Calculated properties

According to SevenNet-l3i5+D3(BJ) (machine-learned potential), Hf2Ti3O10 (space group R-3m) has an average volume per atom of 10 Å³/atom. According to SevenNet-l3i5 (machine-learned potential), ordered Hf0.5Zr0.5NbO4 (space group C222, orthorhombic) has a ΔH_f of -2.9 eV/atom. According to PBEsol, MgZn2O3 (space group Cmc2_1, orthorhombic) has a longest Zn–neighbour distance in the first coordination sphere of 1.988 Å. According to PBE, ordered Ga0.5Al0.5P0.5Sb0.5 (space group Pm, monoclinic) has a ΔH_f of -0.3 eV/atom. At the PBEsol level, LaBiAl2O6 (space group P4_2/mcm, tetragonal) (-2% biaxial strain in the (001) plane) shows an average volume per atom of 10 Å³/atom. According to PET-MAD-S 1.6 (machine-learned potential), WSiC2 (space group P3m1, trigonal) has a ΔH_f of 0.2 eV/atom. At the PBE level, a sheet of MgZnAsCl (-0.5% biaxial strain in its plane) shows a ⟨d_NN⟩ of 2.499 Å, a height difference Δz between the highest and lowest atoms of 3.619 Å, a min. Mg–1NN distance of 2.626 Å and a longest Mg–neighbour distance in the first coordination sphere of 3.292 Å. At the PBE level, PtPdSn2 (space group P-3m1, trigonal) shows a ΔH_f of -0.5 eV/atom. According to PET-OMat-S (machine-learned potential), ordered LiAlSi0.5Ge1.5O6 (space group P1, triclinic) (-1.6% uniaxial strain along [100]) has a strain energy of 1.408 meV per atom and an applied uniaxial stress (σ > 0 for tension) of -2.574 GPa. According to PBE, CaCdHg6S8 (space group P-42m) (remark: doubtful: the gap is so narrow that the bands may be inverted) has a m_e* of 0.04 m0. According to PBE, Y2Sc2GaN5 (space group R3m) has a hole effective mass m_h* harmonically averaged over directions of 0.602 m0. According to PBEsol, Mn2Ni4CdGa (space group R-3m, rhombohedral) has an average DOS within approximately ±0.2 eV of the Fermi level of 0.735 states/eV per atom, an electron spin polarization in an energy window around E_F of -36.98 % and a maximum site-projected spin moment of 3.374 μ_B.